DFT results

We ran HSE06 hybrid DFT on RuW2AlN4 (space group P3m1) and found that its formation energy is -0.19 eV/atom.

We ran SevenNet-l3i5 (machine-learned potential) on Ni2Rh4Ti2B (space group I4/mmm) (remark: without LO-TO splitting) and found that its highest zone-center phonon frequency is 559 cm-1.